[BEEF-vdW on rev-vdW-DF2 geometries] adsorbate-free Ru(0001) surface, ordered monolayer of the thiol C11H24OS (R-SH → RS* + ½ H2, R = 11-hydroxyundecyl) (remark: not checked against measurements; a small difference, which magnifies errors): reaction energy per added molecule (on going from 3.97 to 4.54 per nm², negative if favourable) = -2.4 eV, reaction energy per added molecule (on going from 4.54 to 5.29 per nm², negative if favourable) = -3.3 eV